{"compound": "BaSrScBiO₆", "space_group": "R3", "method": "r²SCAN", "average volume per atom [Å3/atom]": 14}
{"compound": "Nb₂MnIr₃ intermetallic", "space_group": "Cmmm", "system": "parallel spins", "method": "LDA", "remark": "doubtful", "average volume per atom [Å3/atom]": 14}